{"formula": "monoclinic La2IrGe", "sg": "P21/m, no. 11", "case": "(10-1) surface plane", "xc": "r²SCAN", "CH3 adsorption energy (r2SCAN) [eV]": -0.03}
{"formula": "tetragonal ZrCu2Si2", "sg": "I4/mmm, no. 139", "xc": "r²SCAN", "CH3 adsorption energy (r2SCAN) [eV]": 0.36}
{"formula": "tau-Ti2Co21B6", "case": "(111) surface plane, slab: large", "xc": "r²SCAN", "CH3 adsorption energy (r2SCAN) [eV]": 0.33}
{"formula": "double perovskite Y2CoMnO6", "case": "(11-3) surface plane", "xc": "r²SCAN", "CH3 adsorption energy (r2SCAN) [eV]": -0.29}
{"formula": "hexagonal ZrNiAl", "sg": "P-62m, no. 189", "case": "(10-11) surface plane", "xc": "r²SCAN", "CH3 adsorption energy (r2SCAN) [eV]": -0.38}
{"formula": "CrCoGa2", "sg": "Fm-3m", "case": "(110) surface", "xc": "r²SCAN", "CH3 adsorption energy (r2SCAN) [eV]": 0.79}
{"formula": "Pr3Ni4As4", "sg": "Immm", "case": "(107) surface", "xc": "r²SCAN", "CH3 adsorption energy (r2SCAN) [eV]": 0.06}